DFT results

With rev-vdW-DF2//r2SCAN+rVV10, we obtain for the reaction O-H* + HfCp(OMe)3 → O-Hf(OMe)3* + CpH (HfCp(OMe)3 = (cyclopentadienyl)trimethoxohafnium) at a full inhibitor layer of acetic acid (bound by AcOH + OH* → C2H3O2* + H2O; 6.7 per nm²), less one molecule per cell, on amorphous HfO2 with 6.7×10¹⁴ OH/cm² (supercell area of 1.19 nm²) (remark: not checked against measurements; a surface atom is drawn up, over an unknown barrier; one patch of a glass that a learned potential made) a final-state energy with products adsorbed, relative to reactants at infinite separation of -0.33 eV and a reaction energy including product desorption, relative to the separated reactants of -0.21 eV.